Computed values

## NbLu$_2$LiO$_6$ [R3]
DFT-r2SCAN results
static dielectric constant: 16.0

## Cd3HgF8 [Pm]
DFT-r2SCAN results
effective mass of electrons: 0.36 m_e

## RuTi$_2$ [I4/mmm]
DFT-r2SCAN results
ab-plane electron-phonon resistivity at 300 K: 18.01 micro-ohm cm
c-axis resistivity due to electron-phonon scattering at 300 K: 52.61 micro-ohm cm
λ: 0.451
electron mean free path (EMFP) at 300 K: 4.601 nm

## ordered GaP$_{0.75}$As$_{0.25}$ [P3m1], +0.5% (11$\bar{2}$0) biaxial strain
HISS results
computed band gap: 2.14 eV
experimental value: GaP0.75As0.25 (alloy, F-43m): band gap 2.12 eV (300 K, indirect, single-crystal epitaxial film, optical measurement)

## ordered YAl$_{0.5}$In$_{0.5}$I$_4$ [P$\bar{1}$]
v2-sregTM results
computed band gap: 0.88 eV

## ZnZrSc$_2$ [P4/mmm]
PET-MAD-S 1.6 (machine-learned potential) results
minimum optical phonon frequency ω$_{min}$ at the Γ point (imaginary modes negative): 115.2 cm^-1

## GaCu$_2$BS$_4$ [I$\bar{4}$], +4.5% [100] uniaxial strain, lateral dimensions fixed
r2SCAN+SOC results
strain energy per atom: 14.01 meV/atom
uniaxial stress (tension positive): 5.976 GPa

## Ga$_2$MnO$_4$ [I$\bar{4}$]
DFT (LDA) results
bulk modulus B$_0$: 93 GPa

## Sc$_2$Ca$_3$O$_6$ [I4/mmm], at a pressure of 6 GPa
DFT-PBEsol results
minimum optical phonon frequency ω$_{min}$ at the Γ point (imaginary modes negative): -106.4 cm^-1
ε$_∞$ (isotropic average): 4.182
n$_{avg}$ (long-wavelength limit, mean over directions): 2.045
signed birefringence (n$_ε$ − n$_ω$): -0.003

## ordered Mg$_{0.5}$Cd$_{0.5}$GeBiAs [C2]
DFT (LDA) results
heat of formation: 0.02 eV atom⁻¹

## In$_2$ScYN$_4$ [I4/mmm], at a pressure of 8 GPa
DFT-HSE06 results
computed band gap: 1.25 eV

## Ge$_{13}$C [I$\bar{4}$m2], under biaxial strain of +2% in the (001) plane, other dimensions fixed
DFT-PBEsol results
minimum optical phonon frequency ω$_{min}$ at the Γ point (imaginary modes negative): 47.83 cm^-1

## Pt$_2$Ta [Immm]
DFT-r2SCAN results
intrinsic resistivity at 300 K: 13.4 micro-ohm cm

## Sn2Cd3S2Te3 [R-3m]
BEEF-vdW results
remark: doubtful: the cell's symmetry or starting geometry may have kept it from a lower structure
heat of formation: -0.36 eV atom⁻¹

## ordered Rb$_{0.5}$K$_{0.5}$Se$_{0.5}$S$_{0.5}$ [P3m1]
MACE-MPA-0 (machine-learned potential) results
minimum optical phonon frequency ω$_{min}$ at the Γ point (imaginary modes negative): 68.27 cm^-1

## CoCaLiH$_6$ [F$\bar{4}$3m], +2% (110) biaxial strain
DFT (LDA) results
strain energy per atom: 1.872 meV/atom
average of the two in-plane principal stresses (tension taken as positive): 2.017 GPa